{"compound": "CsRb2Na3Bi2", "space_group": "R-3m, rhombohedral", "method": "revTPSS", "formation enthalpy [eV per atom]": -0.35}
{"compound": "MgLa3Y2", "space_group": "P4/mmm", "system": "+1.5% uniaxial strain along [110], other dimensions held", "method": "DFT-PBEsol", "mean nearest-neighbour (NN) spacing [Å]": 3.484, "shortest Mg–neighbor distance in the first coordination shell [Å]": 3.405, "first-shell Mg bond distance (max.) [Å]": 3.675}
{"compound": "Ni2C", "space_group": "I4/mcm", "method": "DFT-HSE06", "remark": "doubtful", "volume [Å³ per atom]": 8.9}
{"compound": "Ga3AlNSbAs2", "space_group": "Pm", "method": "DFT-r2SCAN", "volumetric mass density [g/cc]": 5.273, "mean nearest-neighbour (NN) spacing [Å]": 2.230, "lattice parameter a [Å]": 6.377, "unit-cell edge length b [Å]": 3.817, "lattice parameter c [Å]": 6.750, "conventional unit cell angle β [deg]": 90.57}
{"compound": "InAlAsSb", "space_group": "Pmm2, orthorhombic", "system": "-1.2% strain applied along the [010] axis", "method": "DFT-PBEsol", "lowest q = 0 optical phonon frequency ν_opt (minus sign if imaginary) [cm⁻¹]": 31.62}
{"compound": "Hf4AlSiC2", "space_group": "P-6m2, hexagonal", "method": "DFT-PBEsol", "incompressibility [GPa]": 156}
{"compound": "MgBi2Te4", "space_group": "R-3m, rhombohedral", "method": "PET-MAD-S 1.6+D3(BJ) (machine-learned potential)", "formation enthalpy [eV per atom]": -0.50}
{"compound": "Sr3Zn", "space_group": "P4/mmm, tetragonal", "method": "DFT-r2SCAN", "lattice parameter a [Å]": 4.001, "lattice parameter c [Å]": 10.47, "volumetric mass density [g/cc]": 3.252, "mean nearest-neighbour (NN) spacing [Å]": 3.538}
{"compound": "AgAlSiS4", "space_group": "I-4", "system": "+1% biaxial strain in the (001) plane", "method": "DFT-r2SCAN", "lowest q = 0 optical phonon frequency ν_opt (minus sign if imaginary) [cm⁻¹]": 64.44, "mean clamped-ion dielectric constant": 4.923, "directionally averaged long-wavelength refractive index": 2.219, "birefringence Δn (n_e − n_o)": -0.027}
{"compound": "PbNb2O6", "space_group": "C2/m, monoclinic", "method": "DFT-PBEsol", "total (electronic + ionic) dielectric constant": 27.7, "expt.": "PbNb2O6 (phase not stated): static permittivity 225 (ceramic)"}
{"compound": "Zn2SSe", "space_group": "P63mc, hexagonal", "method": "evGW@r2SCAN", "calculated E_gap [eV]": 3.25}
{"compound": "Si7C", "space_group": "Pmm2, orthorhombic", "system": "-2.4% strain applied along the [100] axis", "method": "HSE03", "total energy per atom referenced to zero strain [meV/atom]": 5.887, "uniaxial stress (tension positive) [GPa]": -4.815}